Calculated properties

[LDA] GaAlO₃ (space group Cm), -3% (010) biaxial strain, out-of-plane dimension fixed (remark: doubtful): direction-averaged hole mass mh (harmonic mean) = 3.528 m_0
[LDA+U] Na₂FeO₃ (space group Cmc2₁), (001) biaxial strain, ε = -0.5% (remark: doubtful): direction-averaged hole mass mh (harmonic mean) = 2.484 m_0
[PBE] ordered Mg₀.₅Zn₀.₅Te (space group P4̄m2), (110) biaxial strain, ε = +0.8%: direction-averaged hole mass mh (harmonic mean) = 0.282 m_0, strain energy per atom = 0.515 meV per atom, mean in-plane stress (negative in compression) = 0.354 GPa
[PBEsol] ScSi2NbO8 (space group I-4m2): direction-averaged hole mass mh (harmonic mean) = 2.485 m_0
[PBE] Zn2HfGeO6 (space group R3): direction-averaged hole mass mh (harmonic mean) = 3.500 m_0
[PBE] YSi₂NbO₈ (space group I4̄m2): direction-averaged hole mass mh (harmonic mean) = 2.508 m_0
[rSCAN] SrFe₂P₄O₁₄ (space group P1̄), (001) biaxial strain, ε = +1.5% (remark: not the ground state): direction-averaged hole mass mh (harmonic mean) = 1.737 m_0, largest local spin magnetic moment μ_spin = 4.212 μB
[PBE] K₆ZnSe₄ (space group P6₃mc), (0001) biaxial strain, ε = +0.75%: direction-averaged hole mass mh (harmonic mean) = 1.021 m_0, strain energy per atom = 0.386 meV per atom, mean in-plane stress (negative in compression) = 0.274 GPa